Formula	Symmetry	Functional	Theoretical band gap [eV]	measured
BaC6	P63/mmc	HSE06	0.00	band gap 0 eV (a metal, no gap)
NaFe10Co12Bi2 intermetallic	No. 123	r2SCAN	0.00	-